We ran HSEsol on Pt₃Mo(1 1 0) surface (space group Pmmm) (thickness t = 9.0 Å) (remark: doubtful: it includes the strain energy of another functional's geometry) and found that its surface formation energy is 2.22 J m⁻².

We ran r2SCAN on Pd₂Ca₅(0 0 1) surface (space group C2/c) (thickness t = 11.3 Å) and found that its surface formation energy is 0.75 J m⁻².

We ran r²SCAN+SOC on the (010) surface of TaPd6Cu5 (space group Cmmm) (11.8 Å film) (remark: doubtful: it includes the strain energy of another functional's geometry) and found that its surface formation energy is 1.61 J m⁻².

We ran r²SCAN+rVV10 on NiPdTe(0 1 0) surface (space group Pnma) (thickness t = 7.5 Å) and found that its surface formation energy is 1.14 J m⁻².

When the (100) surface of PbHg4Se5 (space group Imm2) (8.8 Å film) is calculated with PBEsol, the surface formation energy is 0.18 J m⁻².

When SnVO₄(1 1 0) surface (space group I4₁md) (thickness t = 4.6 Å) is calculated with PBEsol, the surface formation energy is 0.74 J m⁻².

When orthorhombic perovskite calcium titanate(0 0 1) surface (thickness t = 8.0 Å) is calculated with MACE-MPA-0+D3(BJ) (machine-learned potential), the surface formation energy is 1.38 J m⁻².

When SnAuPd₄(1 0 0) surface (space group C2/m) (thickness t = 16.7 Å) is calculated with rev-vdW-DF2 (remark: doubtful: it includes the strain energy of another functional's geometry), the surface formation energy is 1.66 J m⁻².

When Hf₃Fe₂Si₄(0 1 0) surface (space group C2/m) (thickness t = 7.8 Å) is calculated with PBEsol, the surface formation energy is 2.38 J m⁻².

We ran LDA on Co₂La₂Ge₂N(0 1 0) surface (space group C2/m) (thickness t = 9.8 Å) (remark: doubtful: it includes the strain energy of another functional's geometry) and found that its surface formation energy is 1.65 J m⁻².

We ran r2SCAN on Cu₃Au(1 1 0) surface (space group Pmmm) (thickness t = 8.6 Å) and found that its surface formation energy is 1.29 J m⁻².

When Cu₂LaP₂(101̄1) surface (space group P3̄m1) (thickness t = 12.1 Å) is calculated with r2SCAN, the surface formation energy is 0.61 J m⁻².